Computed values

With r2SCAN, we obtain for Bi substituting for Ge (site 6 of 6) in Ge3C in P3m1 (1 in 24) a density of states within about 0.4 eV of the Fermi level of 0.208 states/eV per atom. With PBE+D3(BJ), we obtain for Nb2CS2 in R-3m a density of states within about 0.4 eV of the Fermi level of 0.290 states/eV per atom. Calculations on arsenic at the silicon position (AsSi) in Ta2Si in I4/mcm (with 12.5% arsenic) with PBEsol yield a density of states within about 0.4 eV of the Fermi level of 0.600 states/eV per atom. Calculations on a neutral N vacancy in Hf4C3N in Pm-3m (32-atom cell) with LDA yield a density of states within about 0.4 eV of the Fermi level of 0.215 states/eV per atom.